Relaxed structures from a DFT study of a P vacancy near the interface of HfO2 on In-terminated InP(001)

They can include metastable forms and reference structures, such as a clean host or a free molecule. Learned potentials proposed many of the starting structures, and made any amorphous part.

A periodic cell (H4Hf80In96O182P79, charge +3), relaxed in HSE06:
441
Lattice="11.8136 11.8136 0 -11.8136 11.8136 0 -0.8021 0.7051 27.9106" pbc="T T T"
In 5.345 9.215 0.023
In -2.761 5.643 0.176
In -0.183 8.823 0.223
In -6.57 9.287 0.218
H -2.226 10.476 0.198
O 1.386 13.393 0.22
In -2.636 17.422 0.222
O -10.341 13.297 0.251
In -0.066 20.663 0.262
In -0.189 3.234 0.513
H 9.617 10.495 0.51
In 8.823 12.059 0.594
In -3.095 11.924 0.652
In -0.277 14.884 0.734
In 2.79 11.922 1.103
In -9.029 11.912 1.187
P 7.15 16.315 1.525
P 1.482 4.919 1.582
P -1.776 7.497 1.648
P -4.544 16.221 1.578
P 4.018 19.367 1.615
P 6.866 10.378 1.698
P 1.335 16.583 1.661
P -1.688 19.283 1.661
P -4.889 10.492 1.78
P -7.402 13.662 1.901
P 4.335 13.696 1.862
P 1.084 10.351 1.972
P 1.095 22.149 2.033
P -1.664 1.822 2.062
P -1.769 13.447 2.144
In 8.546 8.97 3.049
In 5.633 17.872 2.988
In -0.221 6.092 3.137
In -3.336 8.982 3.135
In 2.728 3.315 3.162
In 2.65 15.11 3.243
In -0.202 17.845 3.231
In 5.641 11.991 3.262
In 8.492 15.039 3.319
In -6.15 11.965 3.391
In 11.531 11.993 3.404
In -5.724 17.49 3.413
In 2.685 20.695 3.36
In -0.295 11.945 3.501
In -3.266 14.93 3.455
In 2.361 9.288 3.802
P -4.763 7.486 4.616
P 1.3 1.734 4.665
P -1.733 4.677 4.688
P 4.214 4.651 4.739
P 7.16 7.544 4.686
P -1.843 10.385 4.737
P 9.965 10.438 4.658
P 7.108 13.444 4.75
P 1.277 13.493 4.746
P 4.212 16.5 4.67
P -7.698 10.482 4.765
P -1.74 16.456 4.775
P 1.169 19.3 4.807
P 1.131 7.447 4.855
P 4.196 10.567 4.851
P -4.718 13.431 4.878
In -0.276 3.131 6.14
In -3.265 6.092 6.168
In -6.185 8.976 6.174
In 5.654 8.97 6.242
In 8.591 11.946 6.193
In -9.155 12.008 6.206
In -0.273 14.921 6.217
In 5.609 14.971 6.162
In 2.712 17.874 6.228
In -0.322 20.847 6.176
In 2.737 6.076 6.292
In -0.375 9.002 6.291
In -3.215 11.912 6.269
In 2.664 12.057 6.322
In -6.208 14.925 6.289
In -3.202 17.897 6.275
P 1.182 4.596 7.648
P 10.087 13.431 7.631
P 1.148 22.343 7.644
P -1.818 7.514 7.712
P 4.159 7.568 7.744
P -4.709 10.428 7.68
P 1.157 10.508 7.688
P 7.137 10.465 7.67
P -1.73 13.411 7.692
P -7.709 13.475 7.706
P 4.166 13.535 7.704
P -4.726 16.426 7.714
P 1.193 16.417 7.665
P 7.09 16.415 7.66
P -1.754 19.392 7.699
P 4.144 19.374 7.697
In -6.188 11.957 9.078
In 5.643 11.98 9.077
In -3.23 14.899 9.135
In 8.585 14.907 9.091
In -0.277 17.897 9.148
In 2.616 20.852 9.133
In 2.624 3.152 9.163
In -0.29 6.065 9.151
In -3.246 8.992 9.213
In 2.62 9.04 9.188
In -0.294 11.953 9.235
In 2.643 14.984 9.169
In -6.2 17.879 9.231
In 5.606 17.885 9.172
In -3.22 20.823 9.203
In -0.298 23.778 9.19
P -7.689 10.538 10.541
P 4.148 10.552 10.548
P -1.768 4.567 10.569
P 1.134 7.561 10.649
P -4.72 13.399 10.568
P 7.114 13.414 10.563
P -10.659 13.509 10.629
P 1.174 13.513 10.632
P -1.762 16.4 10.572
P 1.14 19.395 10.642
P 4.033 4.652 10.666
P -4.715 7.512 10.659
P -1.718 10.398 10.7
P 4.05 16.486 10.66
P -4.694 19.346 10.662
P -1.706 22.233 10.691
In -6.264 14.885 11.947
In 5.561 14.902 11.934
In -6.227 9.065 12.003
In 5.6 9.07 12.014
In -3.252 11.894 12.047
In 8.57 11.901 12.044
In -9.137 12.026 12.007
In 2.689 12.033 12.014
In -0.248 3.237 12.12
In -3.222 5.989 12.098
In -0.241 15.057 12.114
In -3.219 17.806 12.109
In 2.528 6.122 12.217
In 2.53 17.947 12.204
In -0.321 8.896 12.308
In -0.318 20.717 12.303
P -1.805 13.493 13.41
P 10.008 13.492 13.422
P -4.814 16.316 13.423
P 7.002 16.324 13.426
P -7.708 7.708 13.524
P 4.115 7.7 13.527
P -10.505 10.536 13.503
P -4.759 10.467 13.539
P 1.315 10.531 13.496
P 7.067 10.47 13.544
P 4.169 13.475 13.541
P -7.649 13.451 13.554
P -1.818 7.316 13.727
P 0.96 16.595 13.743
P -1.825 19.142 13.737
P 0.963 4.768 13.754
In -0.459 11.857 14.68
In -8.97 15.237 14.712
In 2.842 15.259 14.703
In -0.465 23.666 14.691
In -3.491 14.698 14.832
In 8.326 14.711 14.831
In -6.191 17.922 14.774
In 5.622 17.94 14.763
In -3.409 8.872 14.977
In -6.021 12.102 15.003
In 5.794 12.121 14.971
In -3.413 20.689 15.006
In -8.832 9.394 15.058
In 2.985 9.395 15.051
O -1.634 10.178 15.148
O -1.647 21.996 15.174
O 3.985 5.069 15.587
O 3.987 16.896 15.571
In -0.816 6.005 15.771
In -0.834 17.827 15.781
O -2.329 4.321 15.882
O -4.741 7.168 15.869
O 4.48 10.684 15.941
O -4.62 13.319 15.914
O 7.196 13.323 15.902
O -2.352 16.129 15.885
O -4.75 18.944 15.913
O -7.328 10.655 15.97
H 2.235 8.98 16.543
H 2.173 20.78 16.511
O -0.404 7.941 16.715
O -0.236 11.837 16.739
O -0.43 19.759 16.733
O -9.322 14.882 16.764
O 2.496 14.91 16.754
O -0.25 23.656 16.752
Hf -1.123 9.868 17.033
O 0.912 5.643 17.122
O -3.214 9.054 17.134
O 0.915 17.47 17.11
Hf -1.125 21.683 17.055
O -3.234 20.875 17.16
Hf 3.064 5.084 17.39
Hf 3.086 16.933 17.384
O -6.771 12.974 17.629
O 5.033 12.994 17.607
O -4.858 15.436 17.724
O 6.973 15.455 17.685
Hf -2.912 4.102 17.777
O 2.973 7.086 17.843
Hf -4.643 7.425 17.848
O -5.014 11.252 17.787
O 6.787 11.255 17.777
Hf -2.931 15.912 17.782
O 2.971 18.932 17.827
O -1.577 5.769 17.925
Hf -6.993 10.864 17.909
Hf 4.807 10.899 17.876
O -2.735 13.873 17.9
O 9.078 13.872 17.895
O -1.585 17.575 17.914
Hf -4.659 19.215 17.887
O -0.069 2.833 17.966
O -0.051 14.628 17.955
Hf -4.742 13.346 18.146
Hf 7.07 13.353 18.119
Hf 0.952 7.557 18.211
O -6.021 8.827 18.236
O 5.753 8.823 18.199
Hf -8.447 13.83 18.222
Hf 3.36 13.86 18.212
Hf 0.955 19.375 18.212
O 0.576 9.556 18.313
O -2.08 11.128 18.309
O -7.461 15.69 18.34
O 4.361 15.701 18.326
O 0.582 21.371 18.312
Hf -0.924 1.098 18.373
O -6.353 6.344 18.373
O 9.742 11.122 18.356
O -8.907 11.785 18.379
O 2.901 11.81 18.381
Hf -0.929 12.903 18.362
O -6.355 18.164 18.517
Hf 0.031 4.561 18.803
Hf 0.046 16.363 18.777
O -3.987 5.623 18.915
O -3.995 17.413 18.942
Hf -3.728 10.199 19.023
Hf 8.074 10.204 19.026
O 2.006 4.856 19.195
O 2.015 16.679 19.176
Hf -7.594 7.689 19.39
Hf 4.224 7.767 19.354
O -3.329 7.998 19.385
Hf 5.957 16.399 19.418
O -3.346 19.796 19.399
O -7.844 9.801 19.516
O 3.974 9.835 19.502
Hf -5.884 16.361 19.499
O -1.925 4.159 19.606
Hf -9.967 10.464 19.647
Hf 1.836 10.477 19.639
O -11.408 11.9 19.604
O 0.412 11.904 19.602
O -1.909 15.973 19.595
O 6.277 14.423 19.822
O -0.216 6.865 19.867
O 2.13 8.23 19.913
O -4.107 12.289 19.895
O 7.688 12.285 19.876
O -5.541 14.403 19.873
O -0.233 18.687 19.865
O 2.121 20.019 19.925
Hf -2.32 6.343 19.988
Hf -2.317 18.138 19.984
O -8.788 14.243 20.14
O 3.05 14.3 20.132
O -1.454 1.506 20.526
O -1.437 13.317 20.51
O 4.12 17.44 20.503
O -5.031 9.838 20.633
O 6.752 9.805 20.632
O -2.335 10.156 20.609
O -2.382 21.925 20.631
O 4.15 5.285 20.679
O -6.809 12.131 20.724
O 4.994 12.136 20.703
O 0.268 4.059 20.793
O 0.3 15.88 20.761
Hf 2.286 4.268 21.122
Hf 2.3 16.139 21.129
Hf -0.882 11.491 21.245
Hf -0.917 23.272 21.215
O 4.763 7.891 21.324
O -6.985 8.016 21.349
O 0.545 9.911 21.346
O 0.511 21.71 21.321
Hf -6.868 10.22 21.409
Hf 4.934 10.243 21.381
Hf -5.038 13.223 21.421
Hf 6.755 13.258 21.381
Hf -1.598 3.31 21.482
O -9.008 11.113 21.463
O 2.818 11.119 21.47
Hf -1.578 15.121 21.462
O 6.475 16.847 21.469
O -5.302 16.866 21.564
O -2.523 5.242 21.727
Hf 1.033 7.81 21.695
Hf 3.376 13.106 21.745
O -2.501 17.061 21.737
Hf 0.954 19.616 21.682
Hf -8.41 13.081 21.773
Hf -3.617 9.919 22.125
Hf 8.157 9.884 22.148
O -3.572 14.593 22.059
O 8.216 14.593 22.056
O 1.901 5.99 22.334
O -9.818 14.502 22.329
O 1.989 14.529 22.317
O 1.798 17.808 22.337
Hf 4.995 17.98 22.306
Hf -6.851 17.886 22.383
O -3.62 8.005 22.521
O 4.991 13.969 22.516
O -5.079 11.43 22.632
O 6.746 11.47 22.589
O -11.433 12.246 22.567
O 0.421 12.298 22.604
O -6.795 13.963 22.553
O -3.744 19.791 22.594
O -2.145 11.222 22.844
O -0.412 7.721 22.932
O 9.652 11.172 22.852
O -0.481 19.561 22.937
O 2.28 20.581 22.943
O 2.344 8.787 22.955
Hf -3.985 4.653 23.144
O 3.902 16.392 23.08
Hf -10.224 10.675 23.213
Hf 1.602 10.711 23.225
O -0.592 15.215 23.224
Hf -3.927 16.457 23.175
O -0.667 3.39 23.32
O 4.699 10.128 23.369
O -7.207 10.21 23.397
O -7.892 16.343 23.381
O -9.136 12.537 23.72
O 2.74 12.573 23.728
O -5.319 6.107 23.848
Hf -11.081 13.822 23.834
Hf 0.756 13.915 23.882
O -5.344 17.82 23.983
O 4.011 18.645 24.11
O -2.76 5.988 24.313
O 4.014 6.808 24.263
O -3.776 9.871 24.276
O 7.963 9.866 24.308
O -0.066 10.05 24.287
O 6.525 15.149 24.331
O -0.086 21.861 24.315
Hf 2.184 5.659 24.394
Hf 4.581 14.874 24.384
O -5.151 15.038 24.39
Hf 2.2 17.515 24.369
O -2.754 17.802 24.371
Hf -3.794 7.784 24.495
Hf -7.059 14.784 24.466
O -2.896 3.485 24.615
Hf -5.58 10.878 24.606
Hf 6.251 11.028 24.558
O -2.783 15.282 24.586
Hf -3.819 19.584 24.568
O 1.803 3.649 24.695
Hf 3.733 8.85 24.727
O 2.192 15.427 24.683
O -1.001 0.952 24.778
O -5.842 8.523 24.761
Hf -8.109 8.832 24.752
Hf -1.945 10.831 24.812
O -1.005 12.753 24.757
O 0.165 17.739 24.8
Hf -1.958 22.63 24.82
O 0.148 5.949 24.858
Hf -0.131 8.08 24.886
O -6.633 12.691 24.924
O 5.21 12.804 24.908
Hf -0.136 19.881 24.897
O 5.9 8.399 24.956
O -9.397 10.381 25.089
O 2.461 10.398 25.068
Hf -1.429 4.724 25.161
O 1.947 7.635 25.244
Hf -1.387 16.532 25.228
O 1.936 19.441 25.24
O -3.845 12.046 25.306
O 7.938 12.088 25.25
O -2.018 8.608 25.399
O -2.047 20.427 25.389
Hf 7.766 14.009 25.603
Hf -6.355 6.573 25.689
Hf -8.452 12.089 25.728
Hf 3.373 12.131 25.735
Hf -3.858 13.969 25.664
O -10.475 13.138 25.814
Hf -6.329 18.307 25.766
O 1.432 13.056 25.877
O -0.071 15.076 25.882
O 4.83 10.507 25.972
O 4.959 16.458 25.994
O -7.026 10.446 26.082
O -6.664 16.376 26.145
O -0.282 3.435 26.338
O -8.142 14.223 26.316
O -4.528 6.948 26.395
O 3.696 14.206 26.419
O -4.513 18.694 26.491
Hf 1.812 3.273 26.648
O 2.392 5.229 26.6
O -7.678 7.8 26.62
Hf -0.57 13.015 26.633
Hf -0.641 1.213 26.674
Hf 1.847 15.128 26.665
O 2.218 17.08 26.67
O -1.108 11.082 26.771
O -1.183 22.906 26.792
O 3.954 8.011 27.041
O 9.328 13.765 26.96
O -2.322 13.888 27.032
O -2.116 5.189 27.119
O 0.227 8.253 27.086
O 0.211 20.029 27.064
O -2.017 16.871 27.177
O -5.03 14.014 27.322
O 6.714 14.064 27.333
In 1.92 7.109 27.369
In 2.023 19.018 27.463
O 3.1 11.465 27.698
O -8.705 11.609 27.702
In 5.122 15.306 27.82
In -6.655 15.18 27.879

A periodic cell (H4Hf80In96O182P79, charge +2, net moment 1 μB), relaxed in HSE06:
441
Lattice="11.8136 11.8136 0 -11.8136 11.8136 0 -0.8021 0.7051 27.9106" pbc="T T T"
In 5.218 9.172 0.135
In -2.75 5.658 0.178
In -0.141 8.848 0.245
In -6.559 9.307 0.229
H -2.219 10.496 0.221
O 1.369 13.42 0.22
In -2.638 17.433 0.212
O -10.344 13.29 0.25
In -0.072 20.669 0.273
In -0.18 3.244 0.52
In 8.845 12.054 0.628
H 9.778 10.54 0.702
In -3.079 11.955 0.655
In -0.265 14.913 0.75
In 2.768 11.949 1.12
In -9.023 11.92 1.192
P 7.159 16.329 1.525
P 1.484 4.914 1.582
P -1.754 7.506 1.647
P 6.917 10.437 1.648
P -4.558 16.253 1.57
P 4.029 19.377 1.614
P 1.348 16.611 1.668
P -1.69 19.287 1.665
P -4.875 10.51 1.78
P -7.398 13.676 1.893
P 4.344 13.708 1.861
P 1.088 10.362 1.983
P 1.103 22.155 2.037
P -1.65 1.851 2.068
P -1.757 13.472 2.154
In 8.553 9.018 3.029
In 5.648 17.885 2.989
In -0.192 6.109 3.149
In -3.317 8.99 3.124
In 2.74 3.328 3.165
In 5.686 11.996 3.25
In 2.669 15.127 3.24
In -0.2 17.863 3.234
In 8.509 15.067 3.322
In -5.788 17.595 3.342
In 2.666 9.066 3.445
In -6.143 11.98 3.386
In 11.539 12.01 3.399
In -3.278 14.962 3.44
In 2.697 20.705 3.361
In -0.278 11.941 3.497
P -4.748 7.5 4.614
P 1.311 1.745 4.668
P -1.715 4.698 4.693
P 4.23 4.671 4.727
P 7.174 7.572 4.666
P -1.833 10.393 4.732
P 9.981 10.456 4.661
P 1.289 13.503 4.732
P 7.126 13.47 4.747
P 4.226 16.516 4.673
P 1.22 7.502 4.768
P -7.687 10.494 4.767
P 4.208 10.55 4.774
P -1.735 16.466 4.771
P 1.179 19.314 4.811
P -4.707 13.445 4.87
In -0.264 3.146 6.14
In -3.244 6.112 6.169
In -6.171 8.986 6.171
In -0.294 9.01 6.22
In 5.661 9.002 6.204
In -9.144 12.021 6.207
In 8.601 11.963 6.189
In -0.262 14.926 6.204
In 5.622 14.98 6.162
In 2.721 17.884 6.228
In -0.313 20.862 6.177
In 2.733 6.099 6.254
In -3.203 11.92 6.259
In 2.688 12.021 6.254
In -6.196 14.948 6.272
In -3.203 17.916 6.252
P 1.198 4.616 7.639
P 10.099 13.443 7.633
P 1.16 22.354 7.649
P -1.768 7.544 7.675
P 4.174 7.581 7.715
P -4.696 10.438 7.678
P 1.183 10.516 7.67
P 7.145 10.476 7.662
P -1.718 13.418 7.686
P -7.692 13.491 7.699
P 4.167 13.52 7.671
P -4.714 16.44 7.707
P 1.201 16.422 7.66
P 7.104 16.429 7.658
P -1.748 19.4 7.692
P 4.156 19.383 7.698
In -0.28 6.08 9.138
In -6.177 11.968 9.073
In 5.648 11.989 9.064
In -3.219 14.908 9.125
In 8.594 14.918 9.09
In 2.657 14.974 9.147
In -0.271 17.903 9.141
In 2.627 20.86 9.134
In 2.635 3.167 9.152
In -3.213 8.996 9.189
In 2.639 9.043 9.169
In -0.274 11.953 9.217
In -6.196 17.897 9.212
In 5.619 17.89 9.171
In -3.215 20.832 9.194
In -0.29 23.788 9.191
P -7.676 10.546 10.542
P 4.159 10.557 10.543
P -1.755 4.58 10.566
P -4.691 7.522 10.646
P 1.148 7.57 10.642
P -4.707 13.408 10.566
P 7.12 13.42 10.559
P -10.646 13.521 10.625
P 1.187 13.515 10.625
P -1.753 16.404 10.571
P 4.059 16.481 10.649
P 1.149 19.398 10.64
P 4.046 4.663 10.66
P -1.701 10.405 10.694
P -4.686 19.353 10.657
P -1.701 22.239 10.691
In -6.256 14.893 11.943
In 5.567 14.902 11.935
In -6.208 9.068 11.995
In 5.608 9.076 12.01
In -3.24 11.897 12.041
In 8.571 11.905 12.044
In -9.128 12.035 12.005
In 2.698 12.035 12.012
In -0.241 3.244 12.118
In -3.214 5.994 12.098
In -0.23 15.057 12.109
In -3.215 17.811 12.104
In 2.535 6.126 12.211
In 2.539 17.942 12.195
In -0.309 8.899 12.304
In -0.312 20.72 12.299
P -1.795 13.494 13.412
P 10.013 13.496 13.422
P -4.808 16.32 13.424
P 7.008 16.325 13.426
P -7.694 7.708 13.513
P 4.122 7.704 13.523
P -10.498 10.541 13.5
P -4.748 10.47 13.54
P 1.324 10.535 13.499
P 4.178 13.472 13.549
P 7.068 10.475 13.551
P -7.64 13.459 13.554
P -1.809 7.319 13.73
P 0.971 16.594 13.741
P -1.818 19.143 13.736
P 0.971 4.773 13.756
In -0.452 11.856 14.687
In -8.964 15.243 14.719
In 2.849 15.256 14.709
In -0.461 23.667 14.692
In -3.486 14.698 14.831
In 8.324 14.705 14.835
In -6.191 17.925 14.775
In 5.624 17.938 14.765
In -3.402 8.871 14.983
In -8.823 9.393 15.049
In -6.018 12.102 15.003
In 5.791 12.113 14.996
In -3.409 20.688 15.005
In 2.99 9.391 15.055
O -1.627 10.177 15.157
O -1.64 21.995 15.175
O 3.987 5.075 15.596
O 3.991 16.894 15.58
In -0.819 6.004 15.783
In -0.832 17.825 15.786
O -2.334 4.314 15.889
O -4.739 7.164 15.875
O -4.617 13.32 15.915
O 7.197 13.32 15.914
O -2.348 16.127 15.888
O -4.749 18.95 15.91
O -7.327 10.656 15.972
O 4.48 10.671 15.966
H 2.216 8.948 16.525
H 2.182 20.763 16.498
O -0.412 7.936 16.73
O -0.23 11.835 16.747
O -0.429 19.755 16.736
O -9.315 14.884 16.77
O 2.502 14.9 16.759
O -0.248 23.655 16.754
Hf -1.118 9.866 17.041
O 0.914 5.642 17.132
O -3.214 9.052 17.139
O 0.915 17.465 17.116
Hf -1.123 21.681 17.057
O -3.229 20.873 17.158
Hf 3.069 5.09 17.403
Hf 3.087 16.924 17.394
O -6.771 12.975 17.631
O 5.036 12.983 17.62
O -4.856 15.437 17.724
O 6.972 15.444 17.703
Hf -2.913 4.093 17.786
O 6.79 11.249 17.789
O -5.016 11.251 17.788
Hf -2.93 15.91 17.786
O 2.971 18.923 17.835
O -1.579 5.759 17.929
O 2.972 7.088 17.863
Hf -4.645 7.419 17.855
Hf -6.994 10.865 17.913
Hf 4.81 10.882 17.905
O -2.734 13.872 17.904
O 9.077 13.864 17.907
O -1.587 17.573 17.917
Hf -4.66 19.216 17.886
O -0.07 2.829 17.972
O -0.051 14.626 17.962
Hf -4.742 13.347 18.148
Hf 7.071 13.344 18.138
Hf 0.951 7.551 18.225
O -6.022 8.823 18.237
O 5.759 8.817 18.222
Hf -8.444 13.833 18.231
Hf 3.362 13.848 18.222
Hf 0.956 19.37 18.217
O 0.584 9.551 18.319
O -2.081 11.127 18.311
O 4.362 15.691 18.335
O 0.588 21.368 18.309
Hf -0.923 1.092 18.379
O -6.351 6.337 18.385
O 9.742 11.118 18.357
O -8.905 11.788 18.389
O 2.906 11.797 18.398
Hf -0.926 12.901 18.372
O -7.458 15.692 18.351
O -6.354 18.159 18.498
Hf 0.031 4.556 18.813
Hf 0.044 16.361 18.786
O -3.988 5.615 18.924
O -3.997 17.413 18.949
Hf -3.729 10.196 19.024
Hf 8.076 10.193 19.033
O 2.005 4.845 19.203
O 2.015 16.667 19.183
Hf -7.593 7.684 19.398
Hf 4.222 7.734 19.395
O -3.332 7.991 19.389
Hf 5.956 16.388 19.431
O -3.344 19.793 19.397
O -7.844 9.798 19.517
O 3.971 9.812 19.523
Hf -5.881 16.37 19.501
O -1.925 4.152 19.613
O -11.407 11.895 19.608
O 0.413 11.897 19.609
O -1.911 15.971 19.6
Hf -9.967 10.459 19.654
Hf 1.839 10.464 19.656
O 6.277 14.41 19.843
O -0.227 6.858 19.875
O 2.123 8.214 19.934
O -4.111 12.289 19.895
O 7.689 12.274 19.894
O -5.542 14.405 19.871
O -0.233 18.681 19.867
O 2.121 20.015 19.929
Hf -2.327 6.334 20.001
Hf -2.32 18.137 19.991
O -8.773 14.259 20.15
O 3.05 14.292 20.141
O -1.451 1.501 20.529
O -1.438 13.316 20.514
O 4.117 17.434 20.509
O 4.132 5.394 20.646
O -5.034 9.834 20.63
O 6.755 9.801 20.634
O -2.34 10.152 20.61
O -2.375 21.918 20.633
O -6.815 12.129 20.721
O 4.987 12.124 20.704
O 0.269 4.061 20.805
O 0.294 15.88 20.769
Hf 2.286 4.282 21.138
Hf 2.296 16.129 21.139
Hf -0.918 23.268 21.222
Hf -0.884 11.487 21.252
O 0.512 21.706 21.323
O 4.779 7.928 21.364
O -6.986 8.011 21.355
O 0.535 9.907 21.351
Hf -6.869 10.22 21.414
Hf 4.94 10.234 21.413
Hf -5.045 13.223 21.419
Hf 6.743 13.232 21.4
Hf -1.605 3.303 21.49
O -9.009 11.109 21.467
O 2.812 11.107 21.484
Hf -1.587 15.118 21.469
O 6.468 16.832 21.478
O -5.326 16.851 21.564
O -2.536 5.226 21.733
Hf 1.008 7.805 21.711
O -2.515 17.055 21.737
Hf 0.957 19.61 21.691
Hf -8.417 13.081 21.774
Hf 3.366 13.092 21.755
Hf -3.622 9.914 22.126
Hf 8.157 9.88 22.149
O -3.582 14.586 22.062
O 8.212 14.571 22.069
O 1.871 5.988 22.348
O -9.829 14.498 22.326
O 1.978 14.518 22.319
O 1.799 17.801 22.343
Hf 4.988 17.968 22.314
Hf -6.85 17.91 22.399
O -3.627 7.999 22.517
O 4.983 13.943 22.531
O -5.089 11.424 22.627
O 6.709 11.424 22.61
O -11.432 12.24 22.572
O 0.416 12.29 22.611
O -6.801 13.959 22.553
O -3.726 19.782 22.574
O -2.154 11.221 22.845
O -0.441 7.718 22.941
O 9.643 11.183 22.852
O -0.479 19.554 22.94
O 2.282 20.577 22.947
O 2.312 8.777 22.976
O 3.9 16.376 23.084
Hf -3.997 4.628 23.16
Hf -10.223 10.67 23.221
Hf 1.596 10.706 23.241
O -0.603 15.21 23.23
Hf -3.944 16.459 23.182
O -0.679 3.381 23.326
O -7.909 16.344 23.333
O 4.643 10.144 23.4
O -7.211 10.208 23.401
O -9.137 12.538 23.722
O 2.732 12.572 23.743
Hf -11.086 13.817 23.839
O -5.327 6.091 23.853
Hf 0.749 13.906 23.894
O -5.344 17.848 23.972
O 4.006 18.636 24.114
O -2.775 5.97 24.312
O 4.008 6.809 24.255
O 7.978 9.847 24.297
O -3.786 9.865 24.274
O -0.081 10.041 24.29
O 6.511 15.123 24.335
O -0.088 21.854 24.311
Hf 2.17 5.66 24.408
Hf 4.568 14.848 24.393
O -5.173 15.055 24.392
Hf 2.195 17.509 24.381
O -2.756 17.79 24.364
Hf -3.801 7.774 24.493
Hf -7.081 14.798 24.458
O -2.915 3.465 24.64
Hf -5.584 10.88 24.607
Hf 6.226 10.941 24.606
O -2.801 15.278 24.588
Hf -3.821 19.569 24.552
O 1.81 3.642 24.693
O 2.182 15.421 24.682
O -1.006 0.945 24.78
O -5.849 8.511 24.758
Hf -8.108 8.824 24.758
Hf 3.703 8.842 24.759
Hf -1.952 10.824 24.815
O -1.007 12.747 24.759
O 0.159 17.735 24.804
Hf -1.965 22.62 24.823
O 0.132 5.938 24.853
Hf -0.142 8.07 24.898
O 5.913 8.44 24.919
O -6.635 12.698 24.922
O 5.219 12.757 24.935
Hf -0.138 19.877 24.906
O -9.394 10.379 25.093
O 2.43 10.392 25.093
Hf -1.444 4.711 25.169
Hf -1.39 16.52 25.225
O 1.934 19.437 25.245
O 1.931 7.624 25.259
O -3.859 12.043 25.301
O 7.921 12.034 25.284
O -2.032 8.594 25.396
O -2.047 20.411 25.39
Hf 7.741 13.966 25.608
Hf -6.358 6.563 25.695
Hf -8.451 12.091 25.729
Hf -3.881 13.967 25.66
Hf 3.376 12.111 25.758
O -10.476 13.129 25.815
Hf -6.357 18.359 25.801
O 1.423 13.055 25.888
O -0.076 15.067 25.873
O 4.789 10.465 26.04
O 4.952 16.45 25.997
O -7.023 10.445 26.086
O -6.699 16.415 26.124
O -0.292 3.419 26.334
O -8.142 14.23 26.311
O -4.53 6.942 26.395
O 3.695 14.2 26.404
O -4.518 18.712 26.483
O 2.353 5.221 26.607
O -7.681 7.79 26.621
Hf -0.582 13.013 26.639
Hf -0.648 1.202 26.679
Hf 1.804 3.266 26.651
Hf 1.846 15.118 26.665
O 2.209 17.075 26.669
O -1.127 11.08 26.763
O -1.184 22.891 26.782
O 4.009 7.908 26.939
O 9.313 13.726 26.963
O -2.344 13.877 27.02
O -2.112 5.191 27.12
O 0.226 8.248 27.091
O 0.213 20.037 27.07
O -2.015 16.873 27.175
O -5.041 14.035 27.321
O 6.717 14.072 27.339
In 1.93 7.108 27.407
In 2.019 19.015 27.472
O 3.081 11.507 27.717
O -8.698 11.619 27.704
In 5.125 15.306 27.824
In -6.659 15.219 27.867
